First-principles data

formula & space group & case & theory & remark & result \\
\hline
MgSnN$_{2}$ & Cm & - & LDA & - & average electron effective mass 0.11 m₀ \\
Pd$_{3}$Te$_{2}$ & R32 & - & HISS & - & calculated band-gap energy 0.00 eV \\
Hg$_{3}$CdSe$_{4}$ & R3m & in the Hg$_{3}$ZnSe$_{4}$ lattice & CAM-B3LYP & - & calculated band-gap energy 2.41 eV \\
alpha-SrUO$_{4}$ & - & - & N12 & - & calculated lowest direct bandgap 2.159 eV \\
Mg$_{2}$HfO$_{4}$ & C2/m & - & TASK & - & calculated lowest direct bandgap 5.860 eV \\
Ag$_{3}$AuTeSe & R3 & biaxially strained by +1.6% in the (0001) plane, cell otherwise fixed & HSE & - & calculated lowest direct bandgap 1.532 eV; energy difference ΔE with respect to the unstrained lattice 3.332 meV atom⁻¹; half-trace of the in-plane stress tensor (compression negative) 1.254 GPa \\
AsSeCl & P2$_{1}$/m & - & LDA & - & average volume per atom 23.1 A^3/atom \\
Au$_{2}$Tl$_{2}$I$_{3}$Br$_{5}$ & P1 & - & r²SCAN+rVV10 & without LO-TO splitting & highest optical phonon frequency at Γ 239 cm⁻¹ \\
Na4Zn & I4/mmm & - & PET-OMAD-S (machine-learned potential) & without LO-TO splitting & highest optical phonon frequency at Γ 142 cm⁻¹ \\
orthorhombic SiS$_{2}$ & Ibam & ε_[100] = +1.5%, uniaxial & rVV10 & doubtful: it relaxed to a cell whose proportions differ from the given one's by over 8% & lowest optical phonon frequency at Γ (imaginary shown as negative) 78.62 cm⁻¹ \\
trigonal DyFe₂O₆ & No. 162 & - & GGA-PBEsol & - & net spin moment 0.05 μB/atom \\
CsKNa$_{2}$Te$_{2}$ & P$\bar{3}$m1 & - & DD-RSH-CAM & - & calculated band-gap energy 3.41 eV \\
Ca$_{2}$Au & Cmce & ε_[100] = +1%, uniaxial & r²SCAN+SOC & - & average volume per atom 34.0 A^3/atom \\
Sr$_{2}$PdO$_{4}$ & Cmmm & - & SCAN+rVV10 & - & average electron effective mass 1.64 m₀ \\
GeTiO3 & R-3 & - & DD-r²SCANH & - & calculated band-gap energy 2.33 eV \\
AuAlSe$_{2}$ & I$\bar{4}$2d & - & r²SCAN & without LO-TO splitting & highest optical phonon frequency at Γ 350 cm⁻¹ \\
Ti$_{3}$Pt & Pm$\bar{3}$n & external pressure of 3 GPa & MEAM (force field) & without LO-TO splitting & highest optical phonon frequency at Γ 381 cm⁻¹ \\
L21 MnCo$_{2}$Sb & - & - & LDA & - & enthalpy of formation 0.01 eV/atom \\
Nb$_{3}$VNi$_{8}$ & Immm & - & rVV10 & - & density of states within about 0.4 eV of the Fermi energy 0.686 states/eV per atom \\
Sr$_{2}$Pd & I4/mmm & - & AM05 & - & density of states within about 0.2 eV of the Fermi energy 0.618 states/eV per atom; ⟨v$_{F}$⟩ 3.903 10⁵ m/s \\
NbAuAl & I4mm & - & GGA-PBEsol & - & average volume per atom 16.3 A^3/atom \\
CsRbHgO$_{2}$ & I4mm & - & HSE & - & enthalpy of formation -1.00 eV/atom \\
K$_{2}$AgNbO$_{4}$ & I$\bar{4}$ & - & HSE & - & enthalpy of formation -1.90 eV/atom \\
BaCa & P4/mmm & - & AM05 & - & density of states within about 0.2 eV of the Fermi energy 1.701 states/eV per atom; ⟨v$_{F}$⟩ 2.434 10⁵ m/s \\